Zr3Zn3N (No. 227), substitutional Al impurity at the Zn site (12-fold site), 1-in-12 replacement; HSE06; density of states within about 0.4 eV of the Fermi level: 0.502 states/eV per atom
NbVNi6 (No. 187); PBEsol; density of states within about 0.4 eV of the Fermi level: 0.781 states/eV per atom; shear modulus (Hill average): 103.3 GPa; Young's modulus (Hill average): 270.7 GPa; highest zone-centre vibration of the computed cell: 289.1 cm⁻¹; energy of mixing from VNi3 and NbNi3 in the P63/mmc structure: 14.71 meV/atom; Poisson's ratio (Hill average): 0.309
ZrRuSb (F-43m), (110) surface, 11.1 Å film; PET-OMat-S (machine-learned potential); surface energy: 1.22 J/m2
Nb3Ir (Pm-3n), V substituting for Ir, 1 in 8; PBEsol (remark: doubtful); substitution energy: 1.61 eV
Pb2SnSeTe2 (No. 1), neutral Sn on the Te site (site 1 of 4), 24-atom supercell, elemental reference states; PET-OMat-S (machine-learned potential); defect formation energy: 1.71 eV
ScGa3Al3N7 (No. 8), substitutional Zn impurity at the Al site (site 2 of 3), 1-in-9 replacement; SOGGA (remark: doubtful: it includes the strain energy of another functional's geometry); substitution energy: 4.30 eV
η-AuSn4 (Ccce), (001) surface, 9.8 Å film; PBEsol; calculated band gap: 0.00 eV
La5RuTe4, (001) surface slab, slab thickness of about 10 Å, indexed in the ordered cell, Ru atoms nearest the surface replaced with Fe; HSE06; density of states within about 0.2 eV of the Fermi level: 0.447 states/eV per atom